Calculated properties

When CrTiAsO6 [P-31c, No. 163] is calculated with r2SCAN+U, the electron effective mass m* is 3.40 m₀.
When La2Rh2Ga3 [C2/m] is calculated with DFT-r2SCAN, the first-neighbor distance r(Rh–Ga) is 2.59 Å and the first-neighbor distance r(La–Rh) is 2.87 Å.
When Mg4Au5Al [P4/mmm, No. 123] is calculated with DFT-r2SCAN, the plasma frequency is 7.86 eV, the √⟨v_F²⟩ is 12.4 ×10⁵ m/s, the electrical resistivity times electron MFP is 10.2 ×10⁻¹⁶ Ω m², the minimum plasma frequency is 7.05 eV, the maximum Drude plasma frequency is 8.23 eV and the ρλ product along the best axis is 9.38 ×10⁻¹⁶ Ω m².
We ran r2SCAN+rVV10 on Cs2Pr2NpSe6 [C2/m, No. 12] and found that its first-neighbor distance r(Np–Se) is 2.84 Å, its first-neighbor distance r(Pr–Se) is 2.98 Å and its first-neighbor distance r(Cs–Se) is 3.60 Å.
We ran DFT-r2SCAN on Mn(BH4)2 [I41/acd] and found that its ab-plane effective electron mass is 13 m₀ and its electron mass parallel to the c-axis is 4.7 m₀.
When Ca2AgAuP2 [P-6m2, No. 187] is calculated with DFT-r2SCAN, the total DOS at the Fermi energy calculated with SOC is 0.011 per eV per atom.
We ran DFT-r2SCAN on La3RhAuO [P21/m, No. 11] and found that its (ρλ)_max (worst transport axis) is 57.4 ×10⁻¹⁶ Ω m².
We ran r2SCAN+rVV10 on Ge2IrTe2Se2 [C2/m, No. 12] and found that its (ρλ)_max (worst transport axis) is 47.5 ×10⁻¹⁶ Ω m².
When CrNpOS2 [C2/m, No. 12] is calculated with DFT-r2SCAN, the volume is 16.6 Å³/atom.
We ran DFT-r2SCAN on ZnZr4N2S [P-6m2, No. 187] and found that its DOS at EF is 0.30 per eV per atom.
When Pd6Zn5 [Immm, No. 71] is calculated with DFT-r2SCAN, the imaginary part of the interband dielectric function at 0.5 eV is 62, the imaginary part of the interband dielectric function at 0.75 eV is 44, the imaginary part of the interband dielectric function at 1 eV is 31, the imaginary part of the interband dielectric function at 1.25 eV is 24, the imaginary part of the interband dielectric function at 1.5 eV is 19 and the imaginary part of the interband dielectric function at 2 eV is 15.
When La6Sb3AsSe2 [C2/m, No. 12] is calculated with r2SCAN+rVV10, the plasma frequency is 3.31 eV, the √⟨v_F²⟩ is 6.16 ×10⁵ m/s, the electrical resistivity times electron MFP is 28.7 ×10⁻¹⁶ Ω m², the minimum plasma frequency is 3.24 eV, the maximum Drude plasma frequency is 3.38 eV and the ρλ product along the best axis is 28.4 ×10⁻¹⁶ Ω m².
We ran DFT-HSE06 on BaCaCo2Fe2O7 [P1] and found that its calculated Eg (direct) is 2.40 eV.
When Sr3Fe2TiO9 [P-3m1] is calculated with r2SCAN+U, the reflectance at a wavelength of 450 nm is 24 %, the reflectance at a wavelength of 550 nm is 16 %, the reflectance at a wavelength of 633 nm is 15 % and the reflectance at a wavelength of 650 nm is 16 %.
When Pd4Pt5Cu2 [C2/m] is calculated with DFT-r2SCAN, the imaginary part of the interband dielectric function at 0.5 eV is 205, the imaginary part of the interband dielectric function at 0.75 eV is 124, the imaginary part of the interband dielectric function at 1 eV is 71, the imaginary part of the interband dielectric function at 1.25 eV is 46, the imaginary part of the interband dielectric function at 1.5 eV is 33 and the imaginary part of the interband dielectric function at 2 eV is 20.
We ran DFT-r2SCAN on Sc4Pt2Zn5 [P2/m, No. 10] (remark: metallic, and in good metals electrons carry most of the heat) and found that its bulk/shear modulus ratio is 3.28, its longitudinal speed of sound is 3.98 km s⁻¹, its transverse wave speed cT is 1.85 km s⁻¹, its mean sound speed is 2.09 km s⁻¹, its Debye temp. is 237 K and its κ_min is 0.62 W/m·K.
When HgSnCl4 [C2/c, No. 15] is calculated with r2SCAN+rVV10, the per-atom electron population of the occupied Hg(5d) states is 9.9, the mercury 5d band centre (filled states only, valence band top at zero) is -6.03 eV, the per-atom electron population of the occupied Sn(5s) states is 1.9, the tin 5s band centre (filled states only, valence band top at zero) is -4.20 eV, the per-atom electron population of the occupied Sn(5p) states is 1.4 and the per-atom electron population of the occupied Cl(3p) states is 5.5.
When La4Ag3Si [P4/mmm] is calculated with DFT-r2SCAN, the reflectance at a wavelength of 450 nm is 46 %, the reflectance at a wavelength of 550 nm is 54 %, the reflectance at a wavelength of 633 nm is 50 % and the reflectance at a wavelength of 650 nm is 49 %.
We ran DFT-r2SCAN on KCuPO4 [P21, No. 4] and found that its electron effective mass m* is 33.00 m₀.
We ran DFT-r2SCAN on NbWMoMn [F-43m] and found that its average QTAIM atomic volume of Nb is 13.5 Å³, its average QTAIM atomic volume of W is 17.4 Å³, its average QTAIM atomic volume of Mo is 16.0 Å³ and its average QTAIM atomic volume of Mn is 12.9 Å³.
When Na3Bi2ScTe6 [C2/m] is calculated with r2SCAN+rVV10, the Bi-site Vzz is -1.00 ×10²¹ V/m², the ηQ(Bi) is 0.91, the magnitude of the Bi quadrupole coupling constant is 10.2 MHz, the highest zero-field quadrupole resonance frequency of the Bi nuclei is 1.58 MHz, the Sc-site Vzz is -0.089 ×10²¹ V/m² and the ηQ(Sc) is 0.66.
When Y8Sb3Te4S [R-3m, No. 166] is calculated with r2SCAN+rVV10, the volume-normalised absorption cross-section of a small spherical particle in water over 400–700 nm is 14 μm²/μm³ and the volume-normalised absorption cross-section of a small spherical particle in water over 700–1350 nm is 16 μm²/μm³.
When the 121Sb Mössbauer parameters of In2BiSb [P-4m2, No. 115] is calculated with r2SCAN+rVV10, the isomer shift (IS) at the Sb site relative to InSb is 0.22 mm/s, the electric quadrupole interaction parameter eQV_zz for antimony is 0.29 mm/s, the Sb-site Vzz is -0.66 ×10²¹ V/m² and the ηQ(Sb) is 0.00.
We ran r2SCAN+rVV10 on K2AgP [Cmcm] and found that its electron mass parallel to the c-axis is 0.19 m₀, its electron effective mass along a is 0.72 m₀ and its b-axis electron effective mass is 0.96 m₀.
We ran DFT-r2SCAN on Ca3ZnON2 [P4/mmm, No. 123] and found that its bulk/shear modulus ratio is 1.70, its longitudinal speed of sound is 6.92 km s⁻¹, its transverse wave speed cT is 3.97 km s⁻¹, its mean sound speed is 4.41 km s⁻¹, its Debye temp. is 530 K and its κ_min is 1.3 W/m·K.
When LiLaEuS3 [C2/m] is calculated with DFT-r2SCAN, the ΔEf is -2.20 eV per atom.
When BaCa2LaPd [P4/mmm, No. 123] is calculated with DFT-r2SCAN, the volume is 39.6 Å³/atom.
When Li4RhHfO6 [C2, No. 5] is calculated with DFT-r2SCAN, the electron effective mass m* is 8.30 m₀.
We ran DFT-HSE06 on C11H9N3O [P-1] and found that its calculated Eg (direct) is 3.53 eV and its calculated band gap including spin-orbit coupling is 3.49 eV.
When Ca2Pd3ZnAl4 [P-4m2, No. 115] is calculated with DFT-r2SCAN, the shear modulus G is 18.8 GPa, the Young's modulus E is 52.6 GPa, the Poisson's ratio is 0.40, the crystal density is 5.00 g/cm³, the bulk modulus B is 85.8 GPa and the universal anisotropy is 0.78.
We ran DFT-r2SCAN on Ni4Ga3Al [P4/mmm] and found that its per-atom electron population of the occupied Al(3p) states is 2.4 and its EF-referenced center of mass of the occupied Al 3p partial DOS is -4.67 eV.
When BaPtZnSn2 [P4/nmm, No. 129] is calculated with DFT-r2SCAN, the volume is 24.9 Å³/atom.